Calculated properties

[r²SCAN] tetragonal La2ON (space group #141), (112)-oriented surface: surface energy per unit area = 1.18 J/m²